We ran r²SCAN on BaZnO2 (Pnma) and found that its highest polar LO phonon frequency is 602 cm^-1.
When BaSr3Co4O12 (P1) is calculated with r²SCAN+U and PBEsol+U, the highest polar LO phonon frequency is 683 cm^-1.
When half-Heusler ScNiBi (F-43m) is calculated with r²SCAN, the highest polar LO phonon frequency is 239 cm^-1.
When PbHfS3 (Pnma) is calculated with r²SCAN, the highest polar LO phonon frequency is 334 cm^-1.
We ran r²SCAN and r²SCAN+rVV10 on C16H6O8Pb2 (C2/m) and found that its highest polar LO phonon frequency is 3215 cm^-1.
We ran r²SCAN and r²SCAN+rVV10 on PtSnS4 (C2/m) and found that its highest polar LO phonon frequency is 343 cm^-1.
When HgIn2S4 (Fd-3m) is calculated with r²SCAN, the highest polar LO phonon frequency is 316 cm^-1.
When CoSbS (P2_13) is calculated with r²SCAN, the highest polar LO phonon frequency is 355 cm^-1.
When ordered CdTe0.2Se0.8 (P3m1) is calculated with r²SCAN and r²SCAN+rVV10, the highest polar LO phonon frequency is 202 cm^-1.
When K2CdPb (Cmcm) is calculated with r²SCAN, the highest polar LO phonon frequency is 166 cm^-1.
We ran r²SCAN+U+rVV10 and HSE06 on beta-TiBr3 and found that its highest polar LO phonon frequency is 316 cm^-1.
When Sn3O4 (P2_1/c) is calculated with r²SCAN and r²SCAN+rVV10, the highest polar LO phonon frequency is 684 cm^-1.